First-principles data

transition-state theory on optB88-vdW//r2SCAN+rVV10 (no better than guessing on published processes) run on W(110) (bare) against a-Si3N4 terminated by NH2 at 4.3 per nm² and NH at 4.3 per nm², initial uptake of HfCl4 after the inhibitor trichloro(propyl)silane (100 Pa; a full layer wherever it stays), precursor gas at 10 Pa (remark: r2SCAN+rVV10 missed its lab check on sticking probabilities; first steps on ideal surfaces, not a film's selectivity; one patch of a glass that a learned potential made; the slab has a lower form; this approach missed its lab check on selectivity; uptake on Si3N4 may be too high; uptake on W(110) is rough) finished: log10 of the uptake rate on W(110) over that on Si3N4 (150 °C) = 21.8, log10 of the uptake rate on W(110) over that on Si3N4 (250 °C) = 18.4